{"compound": "CoAl", "space_group": "Pm-3m, cubic", "system": "He bound to the Al vacancy, He coordination: 8 Co + 6 Al", "method": "r2SCAN+rVV10 on rescaled r2SCAN geometries", "remark": "not checked against measurements; run without spin, though r2SCAN would give the crystal moments", "binding energy Eb between the vacancy and the He interstitial (zero-point vibrations omitted, positive if binding is favourable) [eV]": 3.86, "energy released when the vacancy captures an interstitial He atom (positive if exothermic, with r²SCAN zero-point correction) [eV]": 3.87}
{"compound": "ZrN", "space_group": "Fm-3m, cubic", "system": "He bound to the N vacancy, He coordination: 3 Zr + 3 N", "method": "DFT-r2SCAN", "remark": "not checked against measurements", "binding energy Eb between the vacancy and the He interstitial (zero-point vibrations omitted, positive if binding is favourable) [eV]": 0.81, "Eb of interstitial He to the vacancy (with ZPE, Eb > 0 for attraction) [eV]": 0.84}